{"compound": "Al0.0625Ga0.9375As0.1875Sb0.8125/InAs interface on a (001) GaSb substrate", "method": "HSE06 with spin–orbit coupling", "conduction band lineup (InAs measured from Al0.0625Ga0.9375As0.1875Sb0.8125) [eV]": -0.694, "valence band lineup (Al0.0625Ga0.9375As0.1875Sb0.8125 measured from InAs) [eV]": 0.502, "theoretical bandgap of Al0.0625Ga0.9375As0.1875Sb0.8125 [eV]": 0.454, "theoretical bandgap of InAs [eV]": 0.263}
{"compound": "Ta(110) [Im-3m]/Pd3P2S8(0001) [P-3m1] Schottky contact", "method": "r2SCAN+rVV10 with HSE06 band edges", "remark": "this method failed a lab check: a barrier's change between two metals on one substrate", "Ec − EF at the interface [eV]": 1.04, "EF − Ev at the interface [eV]": 1.49}
{"compound": "Ag(111) [Fm-3m]/BaTe(100) [Fm-3m] Schottky contact", "method": "r2SCAN+rVV10 with HSE06 band edges", "remark": "this method failed a lab check: a barrier's change between two metals on one substrate", "Ec − EF at the interface [eV]": 0.478, "EF − Ev at the interface [eV]": 1.57}
{"compound": "Cmcm Hf3AlN(021) on C2/m Lu2Si2O7(110)", "method": "r2SCAN+rVV10", "minimum distance across the interface d_min [angstrom]": 2.16, "dipole-induced potential shift at the interface [eV]": 1.18}
{"compound": "TiO2(110) [P42/mnm] on top of Ag3AsSe3(11-20) [R3c], coincidence cell 2", "method": "r2SCAN+rVV10 with HSE06 band edges", "valence band lineup (TiO2 measured from Ag3AsSe3) [eV]": -2.60, "conduction band lineup (TiO2 measured from Ag3AsSe3) [eV]": -0.571}
{"compound": "Al0.5Sn0.5O1.5N0.17–GaN interface", "method": "dielectric-dependent PBE0", "remark": "a learned potential made the glass", "theoretical Eg,ins [eV]": 3.76}
{"compound": "CoNi2", "space_group": "Cmcm", "method": "r²SCAN", "ΔEf [eV per atom]": 0.00}
{"compound": "PbZrxSn1−xO3 (x = 0.25)/BaSnO3 interface on a (001) PbZr0.25Sn0.75O3 substrate", "method": "a dielectric-dependent hybrid with spin–orbit coupling", "valence band lineup (PbZr0.25Sn0.75O3 measured from BaSnO3) [eV]": 1.07, "theoretical bandgap of PbZr0.25Sn0.75O3 [eV]": 3.79, "theoretical bandgap of BaSnO3 [eV]": 3.26}